Calculated properties

When Se substituting for As in InGa5P4As2 (C222) (1 in 4) is calculated with DFT (PBEsol), the calculated largest eigenvalue gap in the neighborhood of the Fermi level is 0.826 eV and the calculated highest occupied to lowest unoccupied eigenvalue gap is 0.000 eV.